Computed values

According to r2SCAN+rVV10, cubic Cs2S2 (dicesium disulfide) in Pa-3 has a magnetic moment of 0.00 μB per atom.

According to r²SCAN, tetragonal Mn5Rh4Te5 in I-4 has a mean atomic volume of 20.1 Å^3/atom.